DFT (PBEsol) predicts that magnesium gallium hafnium oxide (MgGa₂HfO₆) (R3, #146) has a theoretical band gap of 3.61 eV. DFT (PBEsol) predicts that Al2B3N3P2 (I-4m2) has a theoretical band gap of 0.00 eV. r2SCAN+rVV10 gives indium aluminum arsenide (In₂AlAs₃) (I4/mmm, #139) a volume of 21.2 Å³/atom. PBEsol+D3(BJ) predicts that potassium calcium lead bromide (K₂CaPbBr₆) (Fm3̄m, #225) has a hole effective mass mh* harmonically averaged over directions of 1.095 m_0. r2SCAN meta-GGA gives NbIr₂Co intermetallic (P4/mmm, #123) (remark: without LO-TO splitting) a highest phonon wavenumber at q = 0 (without LO–TO splitting) of 209 cm-1. DFT (PBEsol) gives filled skutterudite LaRu₄Sb₁₂ a formation enthalpy of -0.38 eV atom⁻¹. PET-OMat-S (machine-learned potential) gives tin sulfide (Sn₂S₃) (R3̄m, #166) (remark: doubtful: it includes the strain energy of another functional's geometry) a formation enthalpy of -0.36 eV atom⁻¹. In experiments on Sn2S3 (Pnma), the formation enthalpy is -63 kcal/mol (298 K). TPSS gives cesium vanadium iodide (CsVI₆) (F4̄3m, #216) a net spin moment of 0.03 μB per atom.